DFT results

[DFT-HSE06] rhombohedral S2 Se2 Sn5 Te1 (R3m): theoretical smallest direct gap = 0.337 eV, m_h* (harmonic average over directions) = 0.201 m_0
[DFT-PBEsol] cubic Cs2 H6 Sn1 (Fm-3m): bulk modulus B_0 = 15 GPa